First-principles data

crystal	symmetry	case	functional	remark	result
Ge5Si	P21/m	(010) facet, 4.0-Å-thick slab passivated with hydrogen	DFT-r2SCAN	-	electron affinity 2.76 eV
BaO9Pb2Ti3	Pm	neutral vacancy on the O sublattice (site 4 of 9), simulation box of 30 atoms	DFT-r2SCAN	doubtful: the moment doesn't fit the electron count, so bands are partly filled on this k-mesh	total spin magnetic moment of the cell 0.663 Bohr magnetons; maximum local spin moment 0.113 Bohr magnetons